SOGGA predicts that TiNbCo2Cu in Pmc21, no. 26 (remark: doubtful: the cell and its end members may not have kept one structure) has an excess enthalpy over a mechanical mixture of P4/mbm Ti2Co2Cu and P4/mbm Nb2Co2Cu of 4.773 meV per atom.